α-cristobalite SiO2(101) with 4.9 Si-CH3 per nm², recoil ejection of O from the surface, kick along the outward normal to the O atom, which has 2 O-Si bonds to the surface and lies 2.45 Å below the highest atom, 1.63 nm² cell at 0 K, one trajectory after a recoil of 11.92 eV by r2SCAN molecular dynamics -> backward pull on the O atom 4.61 fs into the trajectory 6.11 eV/Å, backward pull on the O atom 9.96 fs into the trajectory 7.63 eV/Å, backward pull on the O atom 15.84 fs into the trajectory 5.25 eV/Å, backward pull on the O atom 26.27 fs into the trajectory 1.58 eV/Å, backward pull on the O atom 39.77 fs into the trajectory 0.97 eV/Å, backward pull on the O atom 56.27 fs into the trajectory 0.55 eV/Å